First-principles data

Task: estimate the HSE06 result for intermetallic ZrNb$_2$Al$_2$ (P4/mbm, tetragonal).
Answer: volume per atom 17.9 Å³/atom

Task: estimate the WC result for NbNiB (niobium nickel boride) (P$\bar{6}$2m, hexagonal) (remark: doubtful: it includes the strain energy of another functional's geometry).
Answer: E$_{form}$ -0.56 eV atom⁻¹

Q: What does HISS give for Sc2InP (C2/m)?
A: The calculated E$_g$ is 0.00 eV.

Task: estimate the rVV10 result for Ga3 In3 S2 Se1 Te3 (P1, triclinic).
Answer: E$_{form}$ -0.41 eV atom⁻¹

Q: What does PBEsol give for ZrRhNiZn (F-43m)?
A: The volume per atom is 14.5 Å³/atom.

Q: What does WC give for Sb3GaP4 (P3m1) (remark: doubtful: it includes the strain energy of another functional's geometry)?
A: The E$_{form}$ is 0.15 eV atom⁻¹.

Q: What does PBEsol give for Pd2NiSn (P4/mmm)?
A: The lowest zone-centre optic mode frequency (negative when imaginary) is 114.8 cm-1.

Q: What does LDA give for intermetallic Y$_2$NiIn (P4/mmm, tetragonal) (remark: without LO-TO splitting)?
A: The highest Γ-point phonon frequency is 173 cm-1.

Task: estimate the PBEsol result for intermetallic Ca$_3$La$_2$ (R$\bar{3}$m, rhombohedral) (at 6 gigapascals).
Answer: volume per atom 30.9 Å³/atom

Q: What does r²SCAN+rVV10 give for zinc-blende BeSe (F-43m)?
A: The E$_{form}$ is -0.94 eV atom⁻¹.

Q: What does HSE06 give for intermetallic HfRuRhGa (F$\bar{4}$3m, cubic) ((001)-plane biaxial strain: +3%)?
A: The calculated E$_g$ is 0.00 eV.

Q: What does DD-PBE0 give for HgMoO$_4$ (mercury molybdenum oxide) (C2/c, monoclinic)?
A: The calculated smallest valence-to-conduction band gap at the same k-point is 4.167 eV.

Task: estimate the r2SCAN result for Ba$_2$LaTaO$_6$ (barium lanthanum tantalum oxide) (R$\bar{3}$, rhombohedral) ((0001)-plane biaxial strain: -2%).
Answer: out-of-plane strain normal to (0001) 2.484 %

Q: What does PBEsol give for Sr$_2$ThLi$_2$S$_5$ (strontium thorium lithium sulfide) (C2/m, monoclinic)?
A: The conduction-band effective mass is 0.55 m0.

Q: What does PBEsol give for Ag1 Sb1 Sn2 (P4/mmm, tetragonal)?
A: The DOS near E$_F$ (about ±0.2 eV) is 0.530 states/eV per atom and the avg. Fermi velocity v$_F$ is 9.285 10⁵ m/s.

Task: estimate the HSE06 result for Tl4SbPBi2 (I-4) (on the lattice of In4SbPBi2).
Answer: DOS near E$_F$ (about ±0.2 eV) 0.057 states/eV per atom